Computed values

gas-phase dissociative ionization e⁻ + c-Si6H12 → H11Si6⁺ (SMILES [SiH]1[SiH2][SiH2][SiH2][SiH2][SiH2]1) + H + 2 e⁻, parent molecule: cyclohexasilane by PBE0-D3(BJ)//ωB97X-D3(BJ) (remark: not checked against measurements) -> 0 K thermochemical limit for the reaction 9.93 eV
HF adsorption on fluorinated bixbyite Y2O3(111), bridging F coverage 3.1 nm⁻², coverage 0.52 per nm², reacted: split into F (on Y) and H (on O), 1 F-H bond opened by RPBE-D3//r2SCAN+rVV10 (remark: not checked against measurements; other products may be lower) -> reactive adsorption energy relative to the gas-phase molecule (negative = exothermic) -2.06 eV
adsorbate-free Si(100) with buckled Si-Si dimers in a p(2×2) arrangement, C atom (in CH3; bonded to 3 H, and to Si of the surface) of reacted Pt(MeCp)Me3 (split into C8H13Pt (on Si) and CH3 (on Si)), coverage 0.85 per nm² by HSE06 ΔSCF on r2SCAN+rVV10 geometries (remark: its lab check passed, but had no case like this; other products may be lower) -> C 1s core-level binding energy (CLBE, from the surface's pre-adsorption vacuum level, aligned to one measured peak) 289.09 eV
a bilayer of PtSSe (S-Pt-Se from the bottom) on H-MoTe2 in AbA BcA stacking, sites lettered from the bottom, anions in capitals, strained to a common lattice by rev-vdW-DF2 (remark: not checked against measurements) -> theoretical bandgap energy 0.6 eV
Li/Ti co-substituted wurtzite AlN with cation-site fractions of 4.17% Li and 8.33% Ti, stress-free, one quasi-random Al42Ti4Li2N48 cell, lowest unconstrained path found for polarization reversal in 48 formula units by r²SCAN (remark: not checked against measurements) -> switching barrier Eb 66.2 meV per formula unit
clean Ge(001)-2×1, reaction GeH4(g) → GeH3* + H* (dissociative adsorption; GeH3 goes to the Ge atom and H to the Si atom) at the two atoms of one dimer (bare Ge and bare Si), 2.56 nm² cell by HSE06-D3(BJ)//r2SCAN+rVV10 (remark: not checked against measurements) -> energy of adsorption before reaction, with negative values for bound states -0.55 eV, reaction energy relative to the separated reactants -2.02 eV
isolated Ru atom on substrate-free 1T-HfS2 single layer with a cross-layer S vacancy pair on nearest-neighbour top and bottom sites, where it lands, in a periodic sheet of 46 atoms by HSE06+rVV10 on r2SCAN+rVV10 geometries -> highest occupied molecular orbital (HOMO) energy with respect to the vacuum on the atom's side of the sheet -6.18 eV, LUMO energy referenced to vacuum at the atom-bearing face -4.74 eV
interfacial S in the Cu(111)/Ti-TiN(111) coincidence interface (Ti-terminated TiN), one solute atom per 0.66 nm², matched at 4:3 surface cells, rotated by 30°, TiN strained by -2.4% and -2.4% by RPBE (remark: the same calculation in r2SCAN missed its lab check; an idealized interface, with no sites tried inside the TiN; the conductor would break within itself first) -> change in ideal work of separation per segregant atom, Rice-Wang thermodynamic model, segregant on the TiN fracture surface (negative if embrittling) -3.03 eV
0.25 ML O(hcp)/Ru(0001)-(2×2), surface Ru atom (bonded to 9 Ru, and to S of the adsorbate; 1.2 Å below the adsorbate-free surface's top heavy atom) beside intact adsorbed H2S, coverage 0.99 per nm² by r2SCAN on r2SCAN+rVV10 geometries -> Ru Bader charge (ground state) 0.04 e, Bader charge on Ru in the core-hole state, including the charge of the hole -0.26 e
[RuF4(OH)2]2- in aqueous media, octahedral, triplet by ωB97M-V/SMD//B3LYP-D4 with 12 explicit outer waters -> total charge on the outer waters from IAO population analysis -0.52 e
MoP (P-6m2), free-standing [2-1-10] NW (diameter 0.48 nm), 4 atoms per repeat, as Mo2P2 by PBEsol + non-self-consistent spin-orbit coupling on rescaled r2SCAN geometries -> g(EF), electronic density of states per atom at the Fermi level 1.26 states/(eV atom)
β-Si3N4(0001) with 6.0 NH2 and 6.0 NH per nm², Al atom (in CH3AlCl; bonded to C and Cl, and to 3 N of the surface) of the adsorbed product of the step N-H* + AlMe2Cl → N-AlMeCl* + CH4, coverage 0.67 per nm² by HSE06 ΔSCF on r2SCAN+rVV10 geometries (remark: its lab check passed, but had no case like this; its calibration, in a metal, may not carry over; the product may have lower forms) -> Al 2p3/2 core-level binding energy (CLBE, from the surface's pre-adsorption vacuum level, aligned to one measured peak) 77.52 eV
gas-phase DI channel e⁻ + ReO3F → 2e⁻ + ReO2F⁺ + O by r2SCAN-D4//ωB97X-D3(BJ) (remark: not checked against measurements) -> 0 K thermochemical limit for the reaction 16.32 eV
reaction of IrF6 gas with 3 CH3CH2OH gas to form solid iridium, 3 CH3CHO(g) and 6 HF(g) by ωB97M(2) with measured sublimation enthalpies (remark: the same calculation in ωB97M-V missed its lab check) -> ΔH_rxn(298 K) -4.83 eV
beryllium–indium neutral-atom pair in isolation, lowest electronic state found, classical scattering by the repulsive part of the potential, by centre-of-mass energy by scalar-relativistic LDA (remark: not checked against measurements) -> σMT(E = 100 eV) 2.39 Å², σMT(E = 300 eV) 1.32 Å², σMT(E = 1000 eV) 0.576 Å², σMT(E = 3000 eV) 0.240 Å²
interstitial Zn in amorphous Si4O5N2, charge +2, Fermi level at mid-gap, mean over cells' lowest sites by r²SCAN (remark: not checked against measurements; a learned potential made the glass) -> solution energy referenced to bulk Zn 2.31 eV, solution energy relative to a free Zn atom 0.84 eV
Ga at the Σ5 symmetric tilt grain boundary on the (310) plane with [001] tilt axis in fcc Cu, one solute atom per 0.81 nm² by RPBE (remark: only its sign in r2SCAN was checked against measurements) -> effect of solute on work of separation, per solute atom, Rice-Wang (positive = cohesion-enhancing, negative = embrittling), without solute rearrangement to other surface sites -0.18 eV
gaseous Al(SiH3), name: (silyl)aluminium by r2SCAN-D4//ωB97X-D3(BJ) (remark: not checked against measurements) -> ionisation energy (vertical) 7.43 eV, adiabatic ionization potential 7.23 eV, vertical electron affinity (VEA) 0.84 eV, adiabatic electron affinity 0.94 eV, first VDE of the corresponding monoanion 0.96 eV
alpha-quartz SiO2 (P3221), interstitial K, net spin 1 μB at charge 0 and 0 μB at charge -1, in a metastable form at charge -1 by HISS (remark: one charge is never the lowest (negative U); one vibration describes it poorly; such barriers missed their lab check, and real ones can be far lower) -> classical electron capture barrier at charge 0 from the configuration coordinate diagram 0.19 eV, activation barrier for capture of an electron at charge 0, Marcus model 0.16 eV, Eb (Marcus), hole capture, q = -1 1.63 eV
near-interfacial V_O defect with one Se atom added, a-Al2O3 on a-InGaZnO4, 0.6 Å into the amorphous Al2O3 from interface 1 by HSE (remark: one site in one model; the passivant doesn't stay bonded at the defect; its depth differs with its charge) -> total spin magnetic moment (q = +4) 0.00 Bohr magnetons, minimum bond length at the Se atom (Se–O bond), charge state +4 1.758 Å, IAO charge on the selenium atom (q = +4) 0.86 e
dissociation of adsorbed Mo(cyclo[CCHCHCHCH])(CH2CHCH2)(CO)2 into Mo(CH2CHCH2)(CO)2* and cyclo[CCHCHCHCH]* on Mo(321) by optB88-vdW//rev-vdW-DF2 (remark: this method puts whole depositions too far uphill) -> reaction energy relative to isolated adsorbed species, without coadsorbate interactions -1.01 eV
dissociative electron attachment to gas-phase HfCl(OH)3 yielding Cl⁻ and Hf(OH)3 by B2GP-PLYP-D3(BJ)//ωB97X-D3(BJ) (remark: not checked against measurements) -> 0 K thermochemical limit for the reaction 1.87 eV
Hf + Br dissociation channel of the isolated HfBr molecule by CCSD(T)//ωB97X-D3(BJ) (remark: not checked against measurements; includes a large, rough spin-orbit shift; an atom's spin-orbit lowering may be too small) -> 0 K bond dissociation energy 4.38 eV
InGaZnO4 (amorphous), O atom (bonded to 1 In, 1 Ga and 2 Zn; 3.84 Å from the defect) at interstitial H (charge -1; as a hydroxyl; nearest metals Zn at 2.3 Å, Ga at 2.5 Å, Zn at 2.8 Å, Ga at 2.9 Å and Ga at 3.2 Å) by HSE06 on r2SCAN geometries (remark: such values missed their lab check; a learned potential made the glass; it may ionize in a larger cell; metals trap two of the electrons, and in HSE06 such forms are almost never as stable as charge +1; includes a lasting rearrangement of the glass) -> NQCC C_Q for ¹⁷O -1.92 MHz